We ran ωB97X-D3(BJ) on the gas-phase oxidative addition Ru(PhEt) + Cl2 → Ru(PhEt)Cl2 (PhEt: ethylbenzene) and found that its length of the reacting Cl–Cl bond in the second reactant is 1.98 Å, its order of the reacting chlorine-chlorine bond in the second reactant from Mayer analysis is 1.10 and its Cl Hirshfeld charge (reaction site, second reactant) is 0 e.